Task: estimate the rev-vdW-DF2 result for CH3(ads) on RuAl(110) with Al/Ru termination (remark: this method missed its lab check).
Answer: adsorption energy, with more negative values meaning stronger binding -2.20 eV and ΔE_form (ref. CH4(g) and H2(g)) 0.26 eV

Q: What does r2SCAN on HSE06 geometries give for Al on Si's site next to Be on Si's site in 4H-SiC (P63mc) (4H polytype, charge -1, spin 1, on the hexagonal site of Si and the hexagonal site of Si, about C1 symmetry, nucleus: Al with 4 C at 1.96 to 2.01 Å, part of the defect, 3.63 Å from the atom with the most spin) (remark: the ground state is unsure)?
A: The quadrupole coupling constant C_Q(²⁷Al) is 6.02 MHz and the spin-up minus spin-down electron count in the atom's Voronoi cell is 0.030 electrons.

Q: What does r2SCAN meta-GGA give for O interstitial in amorphous In-Zn-O (In:Zn = 1:2) (at a site where it rests at charge 0 as a peroxide ion, with O bonded to Zn at 1.97 Å, Zn at 2.08 Å, and O bonded to In at 2.13 Å, In at 2.23 Å, Zn at 2.42 Å, Fermi level at the conduction band minimum, against ½O2) (remark: a learned potential made the glass; not checked against measurements, and a related check on crystals missed; one site in one model; includes a lasting rearrangement of the glass)?
A: The formation energy at charge -2 is 0.14 eV.

Task: estimate the PBEsol on r2SCAN geometries result for Ta dissolved in tungsten carbide W2C (P-31m) (rich limits set by the pure elements or spontaneous vacancies, ignoring other compounds) (remark: the same calculation in r2SCAN missed its lab check).
Answer: equilibrium activation energy for diffusion by the W vacancy mechanism, relative to its most stable site (W-rich limit) 4.96 eV and Q (V_W mechanism, equilibrium, C-rich, from the most stable site) 4.85 eV

Q: What does HSE06 hybrid DFT give for the Si3≡Si• center with its central Si replaced by P near the interface between HfSiO4 and Si(001) (0.6 Å into the Si from interface 2, the lower (001) face of Si against HfSiO4) (remark: one site in one model; not checked against measurements)?
A: The passivation reaction energy (negative if exothermic) exchanging atoms with black P and Si (Fermi level at mid-gap of Si) is -1.43 eV.

Q: What does r2SCAN meta-GGA give for an O atom (bonded to 2 In and 1 Ga; 3.01 Å from the defect) at interstitial H (charge -1; as H on metal; nearest metals Ga at 1.5 Å, In at 2.0 Å, In at 2.8 Å, Ga at 3.1 Å and In at 3.5 Å) in amorphous ternary oxide containing indium and gallium in a mole ratio of 1 to 1 (remark: not checked against measurements; a learned potential made the glass; usually not the lowest form at this charge; without the cell's charged background, about 0.2 eV higher per unit of positive charge; with the core hole its sign may differ)?
A: The O 1s binding energy shift without final-state effects, relative to the O average in the defect-free film is -0.24 eV and the initial-state O 1s core-level shift (CLS) from the same atom's binding energy in the pristine structure is 0.01 eV.

Task: estimate the r2SCAN+rVV10 result for the band of the wag of NH2 bonded to Si (the lower in wavenumber of 2 such; one mode per cell) at the reacting site after the step N-H* + SiMe3(NMe2) → N-SiMe3* + HNMe2 on Si(100)-(2×1) with coadsorbed NH2 and H (one pair per dimer, all NH2 along one edge of the dimer row) (1.2 nm² cell) (remark: the product may have lower forms).
Answer: band position (harmonic approximation) 558 cm^-1 and harmonic frequency ω of the deuterated analog (D for H) 444 cm^-1

Task: estimate the HISS result for oxygen-site carbon adjacent to interstitial hydrogen in hafnium zirconium oxide HfZrO4 (Pc) (on the O site with 2 Hf + 1 Zr neighbours at a mean 2.11 Å, net spin 1 μB at charge +2 and 0 μB at charge +1, in a metastable form at charge +1) (remark: it has rearranged away from the named sites; one charge is never the lowest (negative U); such values missed their lab check).
Answer: Franck–Condon shift d_FC in charge state +2, from the geometry of charge state +1 1.18 eV, S (q = +2, from the q = +1 geometry) 24, effective vibrational energy ħΩ of the charge +2 state along the +2/+1 configuration coordinate 43 meV, Franck–Condon shift d_FC in charge state +1, from the geometry of charge state +2 1.17 eV, S (q = +1, from the q = +2 geometry) 26 and effective vibrational energy ħΩ of the charge +1 state along the +2/+1 configuration coordinate 39 meV

Task: estimate the ωB97M-V//ωB97X-D3(BJ) result for the gas-phase metathesis Si(CH3)3(N(CH3)2) + GeH4 → SiH(CH3)2(N(CH3)2) + GeH3CH3.
Answer: Eckart transmission coefficient for the highest-energy transition state at 100 °C 1.1, Eckart transmission coefficient for the highest-energy transition state at 200 °C 1.1, Eckart transmission coefficient for the highest-energy transition state at 300 °C 1 and Eckart transmission coefficient for the highest-energy transition state at 400 °C 1

Task: estimate the ωB97M-V/SMD//B3LYP-D4 result for the oxidation of the Ge–Si bond in SiGe (modeled as a GeH(SiH3)(OH)-SiH3 cluster) by H2O2 together with F⁻ in aqueous solution (3 further explicit waters, etchant at 1 mol/L, its parts already together, multistep oxidation) (remark: this method missed its lab check; ωB97M-V's barriers for Ge and SiGe are far above those from measured etch rates).
Answer: gas-phase electronic energy term in the Gibbs free energy barrier ΔG‡ at 25 °C 2.5 kJ mol⁻¹, continuum solvation contribution to ΔG‡ at 25 °C 38.2 kJ mol⁻¹, contribution of the zero-point energy change to the free energy of activation at 25 °C -1.4 kJ mol⁻¹, ΔH_therm contribution to ΔG‡(25 °C) 1.6 kJ mol⁻¹ and ΔG‡ − ΔH‡ at 25 °C (entropic term, −TΔS‡) 49.3 kJ mol⁻¹

Task: estimate the RPBE//rev-vdW-DF2 result for the splitting of surface-bound WO2Cl2 into adsorbed WOCl2 and one oxygen adatom on the silicon-terminated (112) face of tetragonal WSi2 precovered with 18.5 tungsten atoms per square nanometer (1.24 nm² cell) (remark: the barrier may be too high, as the path starts above the reactants' lowest state; the surface itself rearranges; the layer is metastable; only an estimate, as no saddle converged; the clean surface's value is doubtful; further bonds break past the saddle).
Answer: change in transition-state energy from the clean surface, with both energies relative to the gas -4.72 eV

Q: What does rev-vdW-DF2 give for Cl* on Al/Rh-terminated RhAl(110) with 4.9 AlCl* per nm² (1.01 nm² cell) (remark: this method missed its lab check on clean surfaces; an adsorbed state may be short-lived)?
A: The adsorption energy, with more negative values meaning stronger binding is -3.26 eV and the adsorption energy relative to that on the clean surface (positive = destabilized) is 0.29 eV.

Q: What does r2SCAN+rVV10 give for the reaction GeH3SiH3(g) + H* → GeH3* + SiH4(g) (exchange with a surface group; the molecule's Ge atom gives one of its own H atoms to the leaving group, and takes the surface's) at a surface Ge atom on H-terminated Ge(001)-(2×1) (2.56 nm² cell)?
A: The ZPE correction to the adsorption energy of the unreacted adsorbed state is 0.03 eV and the zero-point vibrational energy (ZPVE) correction to the reaction energy between separated reactants and separated products is -0.01 eV.

Q: What does r2SCAN+rVV10 give for the reaction O-H* + (O)2SiHCl* → (O)3SiH* + HCl (later ligand exchange; following O-H* + SiHCl3 → O-SiHCl2* + HCl and then O-H* + O-SiHCl2* → (O)2SiHCl* + HCl; the grafted Si is bonded to two O of the surface) on hydroxylated α-Al2O3(0001) with 15.3 bridging OH/nm² (1.37 nm² cell)?
A: The ΔZPE of reaction (to separated products) is -0.16 eV.

Task: estimate the r2SCAN meta-GGA result for Zn-Sn codoped zincblende GaN with 8.33% and 8.33% of the cations replaced, respectively (stress-free, one quasi-random Ga40Zn4Sn4N48 cell) (remark: not checked against measurements).
Answer: total energy relative to the wurtzite structure -0.6 meV per formula unit

Task: estimate the HSE06 hybrid DFT result for hafnium-site beryllium in monoclinic HfO2 (P2_1/c) (remark: this charge state isn't settled).
Answer: distance of the Be atom from the lattice site, charge +2 1.09 angstrom

Q: What does r2SCAN+rVV10 give for the reaction Si-O + H2S → Si-SH + H-O of one molecule with one Si-O bond in phosphosilicate glass with one P to eight Si (modelled as Si32P4O74) (at one 1.62 Å bond picked for a low transition state, with the attacked Si bonded to 4 O, and the leaving O to 2 Si at an angle of 132° to the bond, in the product) (remark: the glass is a bond-switching model)?
A: The r(Si_attacked–O_leaving) is 2.60 angstrom, the distance of the molecule's sulfur atom from the attacked silicon atom is 2.12 angstrom, the distance between the attacking molecule's sulfur and the transferring hydrogen is 2.48 angstrom and the separation between the departing oxygen and the hydrogen being transferred is 0.97 angstrom.

Task: estimate the PBEsol ΔSCF on HSE06 geometries result for an O atom (bonded to 1 Si at 1.57 Å and 1 Hf at 2.00 Å with an angle of 152°; 3.1 Å from the defect's centre; 1.5 Å into the amorphous SiO2 from the interface) at an O vacancy with added 2 H (charge -2; 1.2 Å into the monoclinic HfO2 from the interface) in a stack of m-HfO2(001) on a-SiO2 (remark: atoms' shifts narrowly missed their lab check; one small model of the interface; includes this model's interface dipole).
Answer: O 1s BE shift vs. the mean BE inside defect-free m-HfO2 -0.63 eV, initial-state part of the O 1s XPS chemical shift, measured from the mean line position within the monoclinic HfO2 with the defect absent -1.40 eV and total minus initial-state O 1s binding-energy shift, both referenced to the average inside monoclinic HfO2 without the defect 0.77 eV

Task: estimate the rev-vdW-DF2 result for the reaction MoH2Cp2* → MoH2(Cp)* + (Cp)* on Mo(321) precovered with 6.6 CO per nm² (1.67 nm² cell) (remark: the barrier may be too high, as the path starts above the reactants' lowest state).
Answer: TS Mo···C distance (bond cleavage) 2.73 angstrom, ν‡ (magnitude of the imaginary frequency, fixed slab) 72 cm^-1, net atomic Bader charges summed over the adsorbate in the transition state -1.16 e and zero-point vibrational energy correction to the forward reaction barrier 0.00 eV

Task: estimate the r2SCAN+rVV10 result for the reaction W-O + HBr → W-Br + H-O of one molecule with one W-O bond in WO3 (amorphous) (at one 1.76 Å bond picked for a low product, with the attacked W bonded to 5 O, and the leaving O to 2 W at an angle of 126° to the bond) (remark: a learned potential made the glass; its cells are open ones, with large voids; the molecule splits at another bond first).
Answer: zero-point contribution to the energy of reaction (referenced to the isolated molecule and pristine glass) 0.16 eV

Q: What does PBEsol on r2SCAN geometries give for cadmium diffusing by the vacancy mechanism in hafnium nitride HfN (Fm-3m) (on N's site, paired with a vacancy of N, rich limits set by the pure elements or spontaneous vacancies, ignoring other compounds) (remark: the same calculation in r2SCAN missed its lab check; diffusion in real samples may be far faster)?
A: The Q with thermal equilibrium vacancies (Hf-rich limit) is 3.00 eV and the Q with thermal equilibrium vacancies (N-rich limit) is 4.89 eV.

Q: What does r2SCAN+rVV10 give for vacancy-compensated Sr-doped Hf0.5Zr0.5O2 in the antipolar Pbca structure, 6.25% Sr on cation sites, 3.12% V_O on O sites (clamped to the polar phase's (001) plane at 0% biaxial strain, in its own lowest orientation, one quasi-random Hf15Zr15Sr2O62 cell)?
A: The Q_Bader(Sr), mean is 1.60 e, the Q_Bader(Hf), mean is 2.72 e, the Q_Bader(Zr), mean is 2.68 e and the Q_Bader(O), mean is -1.36 e.

Q: What does r2SCAN-D4//ωB97X-D3(BJ) give for the gas-phase ion-pair formation e⁻ + Me2S → SMe⁺ (rearranged) + CH3⁻ + e⁻ (parent molecule: dimethyl sulfide) (remark: not checked against measurements)?
A: The 0 K thermochemical threshold energy is 10.96 eV.

Q: What does RPBE ΔSCF on r2SCAN+rVV10 geometries give for a C atom (in C14H17Ru; bonded to H, 2 C and Ru; one of 7 alike) of the adsorbed product of the step Ru(EtCp)2 → C14H17Ru* + H* (Ru(EtCp)2 dissociates at a C-H bond of an ethyl's CH3) on Ru(0001) surface with a 1/4 ML p(2×2) oxygen adlayer in hcp hollow sites (coverage 0.99 per nm²) (remark: not checked against measurements; the product may have lower forms)?
A: The core-level C 1s binding-energy shift (relative to C bonded to H, 2 C and Ru in gaseous Ru(EtCp)2, the lower in binding energy of 2 such, after adding the adsorbate-free surface's work function) is -0.31 eV.